Calculations on CsCuScTe3 (cesium copper scandium telluride) in Cmcm with r2SCAN yield a hyperbolic window width ΔE of 0.46 eV, a CIELAB chroma C*ab of 9, a CIELAB lightness of 58, a CIELAB a* of -7, a colour coordinate b* of -6 and a minimum plasma energy over polarizations of 0.20 eV.

Calculations on Zr4AlC3 (zirconium aluminum carbide) in P6_3/mmc with r2SCAN+rVV10 yield a hyperbolic window width ΔE of 0.00 eV, a CIELAB chroma C*ab of 3, a CIELAB lightness of 74, a CIELAB a* of 3, a colour coordinate b* of 2 and a minimum plasma energy over polarizations of 1.63 eV.

With r2SCAN+rVV10, we obtain for CaZrTiN3 in P3m1 a hyperbolic window width ΔE of 0.24 eV, a CIELAB chroma C*ab of 7, a CIELAB lightness of 54, a CIELAB a* of -6, a colour coordinate b* of 0.0 and a minimum plasma energy over polarizations of 2.60 eV.

Calculations on Zr6BeAl3C8 (zirconium beryllium aluminum carbide) in Pm with r2SCAN+rVV10 yield a hyperbolic window width ΔE of 0.70 eV, a CIELAB chroma C*ab of 17, a CIELAB lightness of 62, a CIELAB a* of 17, a colour coordinate b* of 0.0 and a minimum plasma energy over polarizations of 1.81 eV.

Calculations on the Ca-Mg-Pd compound Ca7MgPd in F-43m with r2SCAN yield a hyperbolic window width ΔE of 0.00 eV, a CIELAB chroma C*ab of 6, a CIELAB lightness of 88, a CIELAB a* of 0.00, a colour coordinate b* of 6 and a minimum plasma energy over polarizations of 3.28 eV.

With r2SCAN, we obtain for Rb3AgAu3 in Imm2 a hyperbolic window width ΔE of 1.12 eV, a CIELAB chroma C*ab of 10, a CIELAB lightness of 70, a CIELAB a* of 2, a colour coordinate b* of 10 and a minimum plasma energy over polarizations of 1.73 eV.

With r2SCAN, we obtain for the Ca-La-Pt compound Ca7LaPt2 in C2 a hyperbolic window width ΔE of 0.00 eV, a CIELAB chroma C*ab of 6, a CIELAB lightness of 83, a CIELAB a* of 1, a colour coordinate b* of 6 and a minimum plasma energy over polarizations of 1.85 eV.

With r2SCAN+rVV10, we obtain for Hg8Te (mercury telluride) in P4/m a hyperbolic window width ΔE of 0.00 eV, a CIELAB chroma C*ab of 3, a CIELAB lightness of 82, a CIELAB a* of 3, a colour coordinate b* of -1 and a minimum plasma energy over polarizations of 4.49 eV.

With r2SCAN, we obtain for Ti2GaO (titanium gallium oxide) in P6_3/mmc a hyperbolic window width ΔE of 0.00 eV, a CIELAB chroma C*ab of 8, a CIELAB lightness of 81, a CIELAB a* of -1, a colour coordinate b* of 8 and a minimum plasma energy over polarizations of 1.90 eV.

With r2SCAN, we obtain for Y3Si5 (yttrium silicide) in P-62m a hyperbolic window width ΔE of 0.00 eV, a CIELAB chroma C*ab of 3, a CIELAB lightness of 79, a CIELAB a* of 2, a colour coordinate b* of -2 and a minimum plasma energy over polarizations of 3.10 eV.

Calculations on La2AlI3 in P-6m2 with r2SCAN yield a hyperbolic window width ΔE of 0.00 eV, a CIELAB chroma C*ab of 6, a CIELAB lightness of 53, a CIELAB a* of 1, a colour coordinate b* of -6 and a minimum plasma energy over polarizations of 0.10 eV.

With r2SCAN, we obtain for the Na-Ca-Pd compound Na5Ca3Pd in P-62m a hyperbolic window width ΔE of 0.00 eV, a CIELAB chroma C*ab of 8, a CIELAB lightness of 93, a CIELAB a* of -2, a colour coordinate b* of 8 and a minimum plasma energy over polarizations of 3.70 eV.

With r2SCAN+rVV10, we obtain for PtTe (platinum telluride) in P6_3/mmc a hyperbolic window width ΔE of 0.00 eV, a CIELAB chroma C*ab of 15, a CIELAB lightness of 87, a CIELAB a* of -9, a colour coordinate b* of 12 and a minimum plasma energy over polarizations of 6.33 eV.

Calculations on Sn3S4 in Pm-3m with r2SCAN+rVV10 yield a hyperbolic window width ΔE of 0.00 eV, a CIELAB chroma C*ab of 24, a CIELAB lightness of 62, a CIELAB a* of -10, a colour coordinate b* of -22 and a minimum plasma energy over polarizations of 5.11 eV.

With r2SCAN, we obtain for the Li-Cu-Al compound Li16Cu5Al11 in F-43m a hyperbolic window width ΔE of 0.00 eV, a CIELAB chroma C*ab of 24, a CIELAB lightness of 67, a CIELAB a* of 11, a colour coordinate b* of -21 and a minimum plasma energy over polarizations of 4.62 eV.

Calculations on the Ca-Cu compound CaCu2 in P6_3/mmc with r2SCAN yield a hyperbolic window width ΔE of 0.00 eV, a CIELAB chroma C*ab of 8, a CIELAB lightness of 81, a CIELAB a* of 7, a colour coordinate b* of 4 and a minimum plasma energy over polarizations of 4.02 eV.